Computed values

Q: What does DFT-HSE06 give for the Hf<sub>In</sub>-Zn<sub>Ga</sub> associate in InGaZnO<sub>4</sub> (P2/m) (Ga and Zn ordered in rows, charge +1, spin 1/2, on the In site with 6 O at a mean 2.19 Å, about Cs symmetry, nucleus: Zn with 4 O at 1.96 to 1.99 Å, part of the defect, 2.64 Å from the atom with the most spin) (remark: the isotropic part lacks core polarization)?
A: The principal ⁶⁷Zn hyperfine value (smallest in size) is -9.79 MHz, the principal ⁶⁷Zn hyperfine value (middle in size) is -13.1 MHz and the principal ⁶⁷Zn hyperfine value (largest in size) is -13.4 MHz.

Q: What does DFT-HSE06 give for the Li<sub>Zn</sub>-V<sub>O</sub> associate in wurtzite ZnO (P6<sub>3</sub>mc) (charge 0, spin 1/2, about Cs symmetry, nucleus: Zn with 3 O at 1.94 to 1.95 Å, with the most spin, mean of 2 alike) (remark: this charge is never the stable one; the isotropic part lacks core polarization)?
A: The principal ⁶⁷Zn hyperfine value (smallest in size) is 113 MHz, the principal ⁶⁷Zn hyperfine value (middle in size) is 114 MHz and the principal ⁶⁷Zn hyperfine value (largest in size) is 134 MHz.